With MACE-MPA-0 (machine-learned potential), we obtain for Si2GeSn (space group Cm) (-3.6% uniaxial strain along [100]) an E_strain of 8.262 meV atom⁻¹ and a uniaxial normal stress (compression negative) of -2.970 GPa.
Calculations on tetragonal PbTiO₃ (space group P4mm, No. 99) ((001) in-plane biaxial strain of -3%) with DFT-LDA yield an E_strain of 9.918 meV atom⁻¹ and a mean in-plane stress σ∥ (positive = tensile) of -3.739 GPa.
With rigid-ion Morse (force field), we obtain for monoclinic ordered Ge₀.₅Si₀.₅O₂ (space group P2₁/c, No. 14) (-0.75% [001] uniaxial strain) an E_strain of 0.629 meV atom⁻¹ and a uniaxial normal stress (compression negative) of -2.872 GPa.
Calculations on a sheet of C (in-plane uniaxial ε = +2.4%, ⊥ shortest lattice translation) with SCC-DFTB+LJ (tight binding) yield an E_strain of 18.07 meV atom⁻¹ and a σ2D (uniaxial, tensile positive) of 8.997 N/m.
Calculations on TiSi2C3 (space group I-4m2) (+2% biaxial strain in the (001) plane) with DFT-LDA yield an E_strain of 8.703 meV atom⁻¹ and a mean in-plane stress σ∥ (positive = tensile) of 6.482 GPa.
With GGA-PBEsol, we obtain for trigonal CdZn₂S₂Te (space group P3m1, No. 156) (+1% biaxial strain in (112̄0), no Poisson relaxation) an E_strain of 1.603 meV atom⁻¹ and a mean in-plane stress σ∥ (positive = tensile) of 1.311 GPa.
With GGA-PBEsol, we obtain for orthorhombic CoPt₃Ni₂Cu₆ (space group Pmm2, No. 25) (+2.4% biaxial strain in (100), no Poisson relaxation) (remark: doubtful) an E_strain of 18.00 meV atom⁻¹.
Calculations on CuCo2Ni (space group Pmm2) (+3.38% shear strain between [100] and [001]) with EAM (force field) yield an E_strain of 2.550 meV atom⁻¹ and a τ of 2.130 GPa.
With PET-OMAD-S (machine-learned potential), we obtain for a sheet of Ti4S4Te3Se (+1.2% biaxial strain in its plane) an E_strain of 2.273 meV atom⁻¹ and a mean normal membrane stress (tension positive) of 0.878 N/m.
With GGA-PBEsol, we obtain for tetragonal BaPbTi₂O₆ (space group P4/mmm, No. 123) ((110) in-plane biaxial strain of +2%) an E_strain of 10.53 meV atom⁻¹ and a mean in-plane stress σ∥ (positive = tensile) of 6.864 GPa.
With GGA-PBEsol, we obtain for cubic KBaZrNbO₆ (space group F4̄3m, No. 216) (+1.6% biaxial strain in (001), no Poisson relaxation) an E_strain of 8.646 meV atom⁻¹ and a mean in-plane stress σ∥ (positive = tensile) of 6.366 GPa.
With GGA-PBE, we obtain for hexagonal TaPbSe₂ (space group P6̄m2, No. 187) (-2% [112̄0] uniaxial strain) (remark: doubtful) an E_strain of 3.447 meV atom⁻¹.
With GGA-PBEsol, we obtain for monoclinic Al₂GeSiO₇ (space group Cm, No. 8) (-2.25% biaxial strain in (001), no Poisson relaxation) an E_strain of 13.94 meV atom⁻¹ and a mean in-plane stress σ∥ (positive = tensile) of -9.454 GPa.
Calculations on monoclinic ordered Hg₀.₇₅Zn₀.₂₅Se₀.₅Te₀.₂₅S₀.₂₅ (space group Pm, No. 6) (+2% biaxial strain in (001), no Poisson relaxation) with Stillinger-Weber (force field) yield an E_strain of 8.580 meV atom⁻¹ and a mean in-plane stress σ∥ (positive = tensile) of 2.444 GPa.
Calculations on trigonal ordered Ga₀.₇₅Al₀.₂₅N (space group P3m1, No. 156) (+1% biaxial strain in (101̄0), no Poisson relaxation) with PET-OMat-S (machine-learned potential) yield an E_strain of 3.028 meV atom⁻¹ and a mean in-plane stress σ∥ (positive = tensile) of 4.139 GPa.
Calculations on TiMoS2Se2 (space group P3m1) (-0.5% uniaxial strain along [1-100]) with GFN1-xTB (tight binding) (remark: doubtful: it relaxed to a cell whose proportions differ from the given one's by over 8%) yield an E_strain of 0.138 meV atom⁻¹ and a uniaxial normal stress (compression negative) of -0.538 GPa.
Calculations on hexagonal RbCa₄AsO₃ (space group P6̄m2, No. 187) (-1.6% [0001] uniaxial strain) with r²SCAN yield an E_strain of 1.053 meV atom⁻¹ and a uniaxial normal stress (compression negative) of -0.841 GPa.
Calculations on orthorhombic Ba₃ZrTi₂O₉ (space group Cmmm, No. 65) (-1.6% [100] uniaxial strain) with rigid-ion Morse (force field) yield an E_strain of 2.880 meV atom⁻¹ and a uniaxial normal stress (compression negative) of -4.320 GPa.
With r²SCAN+D3(BJ), we obtain for tetragonal LaCuOSe (space group P4/nmm, No. 129) ((001) in-plane biaxial strain of -1.6%) an E_strain of 4.895 meV atom⁻¹ and a mean in-plane stress σ∥ (positive = tensile) of -2.722 GPa.
Calculations on TaMoN (space group P4/nmm) (-0.75% biaxial strain in the (110) plane) with MACE-MPA-0 (machine-learned potential) yield an E_strain of 2.137 meV atom⁻¹ and a mean in-plane stress σ∥ (positive = tensile) of -3.781 GPa.
Calculations on Hg3Zn5Se8 (space group Pm) (-1% biaxial strain in the (001) plane) with GGA-PBE yield an E_strain of 1.647 meV atom⁻¹ and a mean in-plane stress σ∥ (positive = tensile) of -0.943 GPa.
Calculations on orthorhombic Ti₂TaWAl₈ (space group Imm2, No. 44) (+1.5% strain along the [100] axis, no transverse cell relaxation) with PET-OMat-S (machine-learned potential) yield an E_strain of 1.832 meV atom⁻¹ and a uniaxial normal stress (compression negative) of 2.459 GPa.
With rigid-ion Morse (force field), we obtain for cubic ordered BaZr₀.₅Ti₀.₅O₃ (space group Fm3̄m, No. 225) (-0.5% [001] uniaxial strain) an E_strain of 0.202 meV atom⁻¹ and a uniaxial normal stress (compression negative) of -0.954 GPa.
With GGA-PBEsol, we obtain for Hg2SSe (space group P3m1) (-1.2% biaxial strain in the (0001) plane) an E_strain of 2.370 meV atom⁻¹ and a mean in-plane stress σ∥ (positive = tensile) of -1.030 GPa.